Computed values

AlGaB10N10As2 [P1] by HSE06 (remark: doubtful: it includes the strain energy of another functional's geometry) => energy of mixing from AlB5N5As and GaB5N5As in the Cm structure -4.249 meV/atom